At the r²SCAN+rVV10 level, a surface O atom (bonded to 4 La; 0.8 Å below the adsorbate-free surface's top heavy atom) beside intact adsorbed HfCl4 on pristine hexagonal La2O3(0001) (coverage 0.83 × 10¹⁴ cm⁻²) shows a shortest O-La bond distance of 2.31 Å and a longest O–La bond length of 2.71 Å.